Computed values

Within OFR2, TaZr2MoP4 in Pmm2 is found to have a D(E) averaged from about 0.2 eV below to about 0.2 eV above E$_F$ of 0.653 states/eV per atom.
Within DFT (PBEsol), BAl$_3$P$_2$As$_2$ in No. 25 is found to have an enthalpy of formation of -0.26 eV/atom.